Calculations on a (100)-oriented In$_2$AlN$_2$As surface [Imm2] (d$_{slab}$ = 5.5 Å) with rev-vdW-DF2 (remark: doubtful: it includes the strain energy of another functional's geometry) yield a surface energy σ of 1.1 J m⁻².
With PBEsol, we obtain for a neutral Ru vacancy in RuAg2Zn5 [Fmmm] (32-atom cell) a density of states within about 0.4 eV of the Fermi energy of 0.347 states/eV per atom.
With PBEsol, we obtain for a thin film exposing the (010) face of Y$_2$GeAs (ca. 11 Å thick, in the ordered crystal's own setting) an electron work function of 4.0 eV.
Calculations on ordered Ta$_{0.5}$Nb$_{0.5}$Ni$_5$ [P$\bar{1}$] with PET-OMat-S (machine-learned potential) yield a cell volume per atom of 12 Å^3/atom.
Calculations on MnIr4Ga3 [I4/mmm] with PBEsol yield a density of states within about 0.4 eV of the Fermi energy of 0.339 states/eV per atom, a spin polarization near E$_F$ of 57.00 % and a largest on-site spin moment of 3.560 μB.
Calculations on Sr2PtSn6 [P-3m1] with PBEsol (remark: without LO-TO splitting) yield a highest Γ-point phonon frequency of 149 1/cm.
Calculations on a neutral As vacancy in Sc3CAs [Cmcm] (30-atom cell) with HSE06 yield a density of states within about 0.4 eV of the Fermi energy of 0.519 states/eV per atom.
Calculations on a Pd-on-Si substitution (PdSi) (site 2 of 2) in SiSe$_2$ [P2$_1$/c] (sublattice concentration 1/8) with HSE06+D3(BJ) yield a total spin moment per cell of 0.000 μB and a largest on-site spin moment of 0.000 μB.
With r2SCAN, we obtain for intermetallic TiCuAl$_6$ [P4/mmm] a cell length a of 3.899 Å and a unit-cell parameter c of 7.954 Å.
Calculations on CoAl5 [P-3m1] with PBEsol yield a magnetic moment of 0.1 Bohr magnetons per atom.
With HSE06, we obtain for Rb2SbSnH [P21/m] a calculated bandgap of 0.9 eV.
With HSE06, we obtain for the (100) surface plane of HfNi$_2$Si$_2$ (hafnium nickel silicide) [P4/nmm] (d$_{slab}$ = 7.4 Å) an electron work function of 4.4 eV.
Calculations on neutral antisite Hf on the Rh sublattice (HfRh) in Hf$_3$Rh$_3$Ni$_2$B (hafnium rhodium nickel boride) [P$\bar{6}$2m] (27 atoms per supercell, pure elements as reference) with r2SCAN yield a defect formation energy of 2.1 eV.
With HSE06, we obtain for a neutral Se vacancy (VSe) in LaSnSe (lanthanum tin selenide) [I4/mmm] (30 atoms per supercell, pure elements as reference) (remark: doubtful: it includes the strain energy of another functional's geometry) a defect formation energy of 3.2 eV.
Calculations on the (001) surface plane of ZrTiGe (zirconium titanium germanide) [I4/mmm] (d$_{slab}$ = 14.8 Å) with BEEF-vdW (remark: doubtful: it includes the strain energy of another functional's geometry) yield a surface energy σ of 1.7 J m⁻².
Calculations on an As-on-Se substitution (AsSe) (site 7 of 8) in TaMo$_3$Se$_8$ (tantalum molybdenum selenide) [Pm] (12.5% As doping) with LDA (remark: doubtful: the average over energy may be far from the value at the Fermi level itself, and can even change the other way) yield a density of states within about 0.4 eV of the Fermi energy of 0.423 states/eV per atom.
Calculations on the (11-20) surface of InAl2 [P-3m1] (6.0 Å film) with LDA (remark: doubtful) yield a density of states within about 0.2 eV of the Fermi energy of 0.509 states/eV per atom.
Calculations on a (010)-oriented Sr$_2$SiO$_4$ surface [Fddd] (d$_{slab}$ = 10.2 Å) with HSE06 yield an EA of 1.9 eV.
With PBEsol, we obtain for ordered AgTe$_{0.5}$S$_{1.5}$ [Cc] a formation energy per atom of 0.0 eV per atom.
Calculations on the (010) surface of Sc2Zr2O7 [C2/m] (4.4 Å film) with PBEsol yield a calculated lowest direct band-gap energy E$_{dir}$ of 3.499 eV.
With HSE06, we obtain for BaMo2O6 [C2/m] a calculated bandgap of 2.7 eV.
Calculations on neutral antisite Co on the Cr sublattice (CoCr) in CrCo$_5$As (chromium cobalt arsenide) [P4/mmm] (28-atom supercell) with r2SCAN (remark: doubtful) yield a density of states within about 0.4 eV of the Fermi energy of 0.906 states/eV per atom, a spin polarization near E$_F$ of -69.85 %, a total spin moment per cell of 15.39 μB and a largest on-site spin moment of 2.487 μB.
With HSE06, we obtain for intermetallic MnPt$_6$Zn$_5$ [Cmmm] (remark: not the ground state; doubtful: it includes the strain energy of another functional's geometry) a formation energy per atom of -0.7 eV per atom.
With r2SCAN, we obtain for a Se-on-N substitution (SeN) in HfMoN (hafnium molybdenum nitride) [P4/nmm] (sublattice concentration 1/8) a density of states within about 0.4 eV of the Fermi energy of 0.365 states/eV per atom.
With rVV10, we obtain for a neutral S vacancy (site 1 of 2) in TiSn4S2Se8 [P3m1] (45-atom cell) (remark: doubtful: the cells may differ in a second way, such as a distortion that only some of them made, so their differences needn't come from the stated change) a calculated energy gap between occupied and unoccupied states of 0.137 eV.
With LDA, we obtain for HfV$_3$N$_4$ (hafnium vanadium nitride) [Pm$\bar{3}$m] (remark: doubtful: it includes the strain energy of another functional's geometry) a formation energy per atom of -1.5 eV per atom.
With vdW-DF2, we obtain for the (10-11) surface of Au4Zn [R-3m] (10.0 Å film) (remark: doubtful: it includes the strain energy of another functional's geometry) a surface energy σ of 0.2 J m⁻².
With GAM, we obtain for a neutral Hf vacancy (VHf) in HfRhSi (hafnium rhodium silicide) [Pnma] (24-atom supercell) a density of states within about 0.4 eV of the Fermi energy of 0.643 states/eV per atom.
Calculations on C substituting for N (site 3 of 4) in Hf6TiN7 [I4/mmm] (7.14% C) with r2SCAN yield a density of states within about 0.4 eV of the Fermi energy of 0.318 states/eV per atom.
Calculations on a Zn-on-In substitution (ZnIn) in intermetallic ScAg$_2$In$_4$ [P4/mmm] (sublattice concentration 1/16) with PBEsol yield a substitutional energy of 0.2 eV.
Calculations on a Sn-on-Al substitution (SnAl) (site 2 of 4) in intermetallic Sr$_3$MgAl$_8$ [R3m] (sublattice concentration 1/32) with r2SCAN (remark: doubtful) yield a density of states within about 0.4 eV of the Fermi energy of 0.493 states/eV per atom.
With evGW0@r2SCAN, we obtain for a 2D sheet of HgTeSe$_2$ [C2/m] (2-layer slab) a calculated lowest direct band-gap energy E$_{dir}$ of 1.923 eV.